{"compound": "Co1 La2 Ni4 Si3", "space_group": "P4̄m2, tetragonal", "system": "+1.8% [100]/[001] shear strain", "method": "r²SCAN", "average DOS within approximately ±0.2 eV of the Fermi level [states/eV per atom]": 0.729, "spin polarization near the Fermi level [%]": -15.44, "largest local magnetic moment (spin contribution) [μ_B]": 1.941, "E_strain [meV per atom]": 1.173, "shear stress component [GPa]": 1.299}
{"compound": "Au1 Cu1 Y4 Zn2", "space_group": "Pmm2, orthorhombic", "method": "vdW-DF-C09", "average DOS within approximately ±0.2 eV of the Fermi level [states/eV per atom]": 0.674}
{"compound": "Au1 Hf1 Zn4", "space_group": "P6/mmm, hexagonal", "system": "[0001] axis strained uniaxially by -2.4%", "method": "PBEsol", "average DOS within approximately ±0.2 eV of the Fermi level [states/eV per atom]": 0.346, "E_strain [meV per atom]": 5.615, "longitudinal stress in uniaxial tension (+) or compression (−) [GPa]": -4.407}
{"compound": "Ba2 Rh1 Se6 Sr1", "space_group": "Fm3̄m, cubic", "method": "LDA", "average DOS within approximately ±0.2 eV of the Fermi level [states/eV per atom]": 1.404, "largest local magnetic moment (spin contribution) [μ_B]": 0.000}